DFT results

r2SCAN+rVV10 gives SiSn (space group Fm$\bar{3}$m) a density of states within about 0.2 eV of the Fermi energy of 0.510 states/eV per atom and an average Fermi velocity of 13.07 10⁵ m/s.

PW91 predicts that Hf$_4$ZrN$_5$ (space group R$\bar{3}$m) (at 10 gigapascals) has a density of states within about 0.2 eV of the Fermi energy of 0.308 states/eV per atom.

rev-vdW-DF2 predicts that SbTaP2Cl2 (space group P-6m2) (in the SbTaAs2Cl2 lattice) has a density of states within about 0.2 eV of the Fermi energy of 0.508 states/eV per atom.

r²SCAN gives rock-salt titanium nitride (space group Fm$\bar{3}$m) (+0.5% strain applied along the [001] axis) a density of states within about 0.2 eV of the Fermi energy of 0.413 states/eV per atom, an average Fermi velocity of 7.223 10⁵ m/s, an E$_{strained}$ − E$_{unstrained}$ of 0.312 meV atom⁻¹ and a uniaxial stress (+ tensile, − compressive) of 2.536 GPa.